Computed values

amorphous indium-zinc oxide (1:5 In:Zn), O atom (neighbours Zn at 1.91 Å (which has 4 O), Zn at 1.96 Å (3 O), Zn at 2.03 Å (4 O), In at 2.16 Å (5 O); 2.51 Å from the defect) at an O vacancy (charge 0; the missing O was bonded to 1 In and 3 Zn; nearest metals Zn at 1.7 Å, Zn at 1.7 Å, Zn at 1.7 Å, In at 2.5 Å and In at 3.4 Å); r2SCAN meta-GGA (remark: not checked against measurements; a learned potential made the glass; with the core hole its sign may differ); initial-state O 1s binding-energy shift (relative to its element's mean in the defect-free film) -0.02 eV; initial-state O 1s binding-energy shift (relative to the same atom without the defect) 0.37 eV
a-In–Ga–Zn–O with cation ratio In:Ga:Zn = 1:4:1, O atom (bonded to 1 In, 1 Ga and 1 Zn; 3.15 Å from the defect) at interstitial H (charge -1; as H on metal; nearest metals Ga at 1.6 Å, Zn at 2.7 Å, Ga at 3.1 Å, Ga at 3.2 Å and Zn at 3.3 Å); r2SCAN meta-GGA (remark: not checked against measurements; a learned potential made the glass; usually not the lowest form at this charge; without the cell's charged background, about 0.2 eV higher per unit of positive charge; with the core hole its sign may differ); initial-state O 1s binding-energy shift (relative to its element's mean in the defect-free film) 0.02 eV; initial-state O 1s binding-energy shift (relative to the same atom without the defect) -0.02 eV
a-In–Ga–Zn–O with cation ratio In:Ga:Zn = 2:3:1, O atom (bonded to 1 In and 2 Ga; 3.16 Å from the defect) at an O vacancy holding two H (charge 0; as two H on metals; the missing O was bonded to 1 In, 2 Ga and 1 Zn; nearest metals Ga at 2.0 Å, Ga at 2.2 Å, In at 2.3 Å, Zn at 2.8 Å and Ga at 3.4 Å); r2SCAN meta-GGA (remark: not checked against measurements; a learned potential made the glass; with the core hole its sign may differ); initial-state O 1s binding-energy shift (relative to its element's mean in the defect-free film) -0.24 eV; initial-state O 1s binding-energy shift (relative to the same atom without the defect) -0.17 eV
amorphous In-Ga-Zn oxide (In:Ga:Zn = 3:1:1), O atom (bonded to 1 In, 1 Ga and 2 Zn; 2.56 Å from the defect) at an O vacancy holding one H (charge -1; as H on metal; the missing O was bonded to 2 In and 2 Zn; nearest metals Zn at 1.9 Å, In at 2.2 Å, In at 2.3 Å, Zn at 2.3 Å and Zn at 3.0 Å); r2SCAN meta-GGA (remark: not checked against measurements; a learned potential made the glass; it may ionize in a larger cell; metals trap two of the electrons, and in HSE06 such forms are almost never as stable as charge +1; without the cell's charged background, about 0.2 eV higher per unit of positive charge; with the core hole its sign may differ); initial-state O 1s binding-energy shift (relative to its element's mean in the defect-free film) 0.62 eV; initial-state O 1s binding-energy shift (relative to the same atom without the defect) 0.27 eV
amorphous gallium-zinc oxide (2:1 Ga:Zn), O atom (bonded to 2 Ga and 1 Zn; 3.93 Å from the defect) at interstitial H (charge +1; as a hydroxyl; nearest metals Ga at 2.2 Å, Ga at 2.4 Å, Ga at 2.6 Å, Ga at 3.1 Å and Zn at 3.3 Å); r2SCAN meta-GGA (remark: not checked against measurements; a learned potential made the glass; without the cell's charged background, about 0.2 eV higher per unit of positive charge; with the core hole its sign may differ); initial-state O 1s binding-energy shift (relative to its element's mean in the defect-free film) -0.23 eV; initial-state O 1s binding-energy shift (relative to the same atom without the defect) 0.06 eV
amorphous gallium-zinc oxide (5:1 Ga:Zn), O atom (bonded to 2 Ga and 1 Zn; 3.82 Å from the defect) at an O vacancy holding two H (charge 0; as two H on metals; the missing O was bonded to 3 Ga; nearest metals Ga at 1.8 Å, Ga at 2.1 Å, Ga at 2.2 Å, Ga at 3.1 Å and Zn at 3.4 Å); r2SCAN meta-GGA (remark: not checked against measurements; a learned potential made the glass; with the core hole its sign may differ); initial-state O 1s binding-energy shift (relative to its element's mean in the defect-free film) -0.01 eV; initial-state O 1s binding-energy shift (relative to the same atom without the defect) 0.03 eV
amorphous indium-zinc oxide (5:1 In:Zn), O atom (bonded to 1 In and 2 Zn; 3.80 Å from the defect) at an O vacancy holding one H (charge -1; as H on metal; the missing O was bonded to 4 In; nearest metals In at 1.9 Å, In at 2.0 Å, In at 2.3 Å, In at 2.9 Å and Zn at 3.7 Å); r2SCAN meta-GGA (remark: not checked against measurements; a learned potential made the glass; it may ionize in a larger cell; metals trap two of the electrons, and in HSE06 such forms are almost never as stable as charge +1; without the cell's charged background, about 0.2 eV higher per unit of positive charge; with the core hole its sign may differ); initial-state O 1s binding-energy shift (relative to its element's mean in the defect-free film) -0.60 eV; initial-state O 1s binding-energy shift (relative to the same atom without the defect) -0.15 eV
a-In–Ga–Zn–O with cation ratio In:Ga:Zn = 10:1:1, O atom (bonded to 3 In and 1 Ga; 3.14 Å from the defect) at interstitial H (charge -1; as H on metal; nearest metals In at 1.8 Å, Ga at 2.3 Å, In at 2.9 Å, In at 2.9 Å and In at 3.7 Å); r2SCAN meta-GGA (remark: not checked against measurements; a learned potential made the glass; usually not the lowest form at this charge; without the cell's charged background, about 0.2 eV higher per unit of positive charge; with the core hole its sign may differ); initial-state O 1s binding-energy shift (relative to its element's mean in the defect-free film) 0.28 eV; initial-state O 1s binding-energy shift (relative to the same atom without the defect) -0.02 eV
amorphous indium-gallium oxide (1:1 In:Ga), O atom (bonded to 2 In and 2 Ga; 3.17 Å from the defect) at an O vacancy (charge 0; the missing O was bonded to 1 In and 2 Ga; nearest metals Ga at 1.4 Å, In at 1.9 Å, Ga at 2.2 Å, In at 3.6 Å and Ga at 3.7 Å); r2SCAN meta-GGA (remark: not checked against measurements; a learned potential made the glass; with the core hole its sign may differ); initial-state O 1s binding-energy shift (relative to its element's mean in the defect-free film) 0.40 eV; initial-state O 1s binding-energy shift (relative to the same atom without the defect) -0.17 eV
amorphous gallium-zinc oxide (1:2 Ga:Zn), O atom (bonded to 2 Ga and 1 Zn; 3.96 Å from the defect) at interstitial H (charge -1; as a hydroxyl; nearest metals Ga at 2.4 Å, Ga at 2.5 Å, Zn at 2.8 Å, Ga at 2.8 Å and Zn at 3.3 Å); r2SCAN meta-GGA (remark: not checked against measurements; a learned potential made the glass; it may ionize in a larger cell; metals trap two of the electrons, and in HSE06 such forms are almost never as stable as charge +1; includes a lasting rearrangement of the glass; without the cell's charged background, about 0.2 eV higher per unit of positive charge; with the core hole its sign may differ); initial-state O 1s binding-energy shift (relative to its element's mean in the defect-free film) 0.16 eV; initial-state O 1s binding-energy shift (relative to the same atom without the defect) -0.04 eV
amorphous indium-zinc oxide (1:2 In:Zn), O atom (bonded to 1 In and 3 Zn; 3.03 Å from the defect) at an O vacancy (charge +2; the missing O was bonded to 2 In and 2 Zn; nearest metals In at 2.4 Å, In at 2.4 Å, Zn at 2.5 Å, Zn at 2.5 Å and Zn at 2.8 Å); r2SCAN meta-GGA (remark: not checked against measurements; a learned potential made the glass; includes a lasting rearrangement of the glass; without the cell's charged background, about 0.2 eV higher per unit of positive charge; with the core hole its sign may differ); initial-state O 1s binding-energy shift (relative to its element's mean in the defect-free film) -0.51 eV; initial-state O 1s binding-energy shift (relative to the same atom without the defect) -0.20 eV
amorphous indium-gallium oxide (2:1 In:Ga), O atom (bonded to 2 In and 1 Ga; 3.40 Å from the defect) at interstitial H (charge -1; as H on metal; nearest metals In at 1.8 Å, In at 2.0 Å, Ga at 2.4 Å, Ga at 3.3 Å and Ga at 3.6 Å); r2SCAN meta-GGA (remark: not checked against measurements; a learned potential made the glass; usually not the lowest form at this charge; without the cell's charged background, about 0.2 eV higher per unit of positive charge; with the core hole its sign may differ); initial-state O 1s binding-energy shift (relative to its element's mean in the defect-free film) 0.29 eV; initial-state O 1s binding-energy shift (relative to the same atom without the defect) 0.34 eV
amorphous In-Ga-Zn oxide (In:Ga:Zn = 1:2:1), O atom (bonded to 2 In and 1 Zn; 3.48 Å from the defect) at an O vacancy holding one H (charge -1; as H on metal; the missing O was bonded to 2 In and 1 Ga; nearest metals Zn at 1.6 Å, Ga at 1.7 Å, In at 2.3 Å, In at 2.5 Å and In at 3.7 Å); r2SCAN meta-GGA (remark: not checked against measurements; a learned potential made the glass; metals trap two of the electrons, and in HSE06 such forms are almost never as stable as charge +1; without the cell's charged background, about 0.2 eV higher per unit of positive charge; with the core hole its sign may differ); initial-state O 1s binding-energy shift (relative to its element's mean in the defect-free film) -0.57 eV; initial-state O 1s binding-energy shift (relative to the same atom without the defect) 0.02 eV
amorphous In-Ga oxide (In:Ga = 3:1), O atom (bonded to 4 In; 2.89 Å from the defect) at interstitial H (charge -1; as H on metal; nearest metals In at 1.8 Å, In at 2.0 Å, Ga at 2.9 Å, In at 3.1 Å and In at 3.3 Å); r2SCAN meta-GGA (remark: not checked against measurements; a learned potential made the glass; usually not the lowest form at this charge; without the cell's charged background, about 0.2 eV higher per unit of positive charge; with the core hole its sign may differ); initial-state O 1s binding-energy shift (relative to its element's mean in the defect-free film) 0.23 eV; initial-state O 1s binding-energy shift (relative to the same atom without the defect) -0.41 eV
amorphous In-Ga oxide (In:Ga = 1:2), O atom (bonded to 3 In and 1 Ga; 3.61 Å from the defect) at interstitial H (charge +1; as a hydroxyl; nearest metals Ga at 2.3 Å, Ga at 2.4 Å, In at 2.5 Å, Ga at 3.0 Å and In at 3.0 Å); r2SCAN meta-GGA (remark: not checked against measurements; a learned potential made the glass; without the cell's charged background, about 0.2 eV higher per unit of positive charge; with the core hole its sign may differ); initial-state O 1s binding-energy shift (relative to its element's mean in the defect-free film) -0.16 eV; initial-state O 1s binding-energy shift (relative to the same atom without the defect) 0.06 eV
amorphous gallium-zinc oxide (1:5 Ga:Zn), O atom (bonded to 4 Zn; 3.99 Å from the defect) at interstitial H (charge +1; as a hydroxyl; nearest metals Zn at 2.3 Å, Zn at 2.3 Å, Zn at 2.4 Å, Zn at 2.6 Å and Zn at 2.9 Å); r2SCAN meta-GGA (remark: not checked against measurements; a learned potential made the glass; without the cell's charged background, about 0.2 eV higher per unit of positive charge; with the core hole its sign may differ); initial-state O 1s binding-energy shift (relative to its element's mean in the defect-free film) 0.24 eV; initial-state O 1s binding-energy shift (relative to the same atom without the defect) 0.33 eV